Simulation summary

rev-vdW-DF2 gives Ti2AgAl3 (space group #10) an electronic density of states near the Fermi level (within about 0.4 eV) of 0.530 states/eV per atom. DFT (PBEsol) gives La4NiPt3Zn2 (space group #8) an electronic density of states near the Fermi level (within about 0.4 eV) of 0.723 states/eV per atom, a G_VRH of 27.80 GPa, an isotropic Young's modulus in the Voigt–Reuss–Hill (VRH) scheme of 76.13 GPa, a max. Γ phonon freq. (computed cell) of 190.7 cm-1, a formation energy referenced to the Immm phases of La2Ni2Zn and La2Pt2Zn of -1.101 meV/atom and a ν (Hill average) of 0.369. rev-vdW-DF2 predicts that B6C (space group #166) has an electronic density of states near the Fermi level (within about 0.4 eV) of 0.152 states/eV per atom. HSE03 gives B1-MoN (space group Fm-3m) an electronic density of states near the Fermi level (within about 0.4 eV) of 0.701 states/eV per atom and a max. Γ phonon freq. (computed cell) of 403.6 cm-1. HISS gives Ti2Rh2Co3Ni (space group #69) an electronic density of states near the Fermi level (within about 0.4 eV) of 0.319 states/eV per atom. vdW-DF-cx predicts that HfNiGe (space group #62) has an electronic density of states near the Fermi level (within about 0.4 eV) of 0.395 states/eV per atom. OFR2 predicts that Zr2ZnIn (space group P4/mmm) has an electronic density of states near the Fermi level (within about 0.4 eV) of 0.810 states/eV per atom. HSE06 hybrid DFT predicts that ZrZnAlIn (space group Pmmm) has an electronic density of states near the Fermi level (within about 0.4 eV) of 0.219 states/eV per atom, a max. Γ phonon freq. (computed cell) of 309.0 cm-1 and a formation energy referenced to the P4/mmm phases of ZrZnAl2 and ZrZnIn2 of 24.64 meV/atom.